First-principles data

crystal  space group  system  theory  calculated E_gap [eV]
InNi3Sn3  Cm  -  HISS  0.00
Br2CS4  Pna2_1  -  HSE06 hybrid DFT  2.72
TaRh3Co3Al  Amm2  +2.25% shear strain between [001] and [010]  HSE06 hybrid DFT  0.00
Al3As4In3P2  Cm  at 1 GPa  DFT (PBEsol)  0.94